HSE06 run on CrCuCoS4 (P222) (remark: doubtful) finished: calculated electronic band gap = 0.28 eV
HSE06 run on AgRbCl2 (P4/nmm) finished: calculated minimum direct band gap = 3.861 eV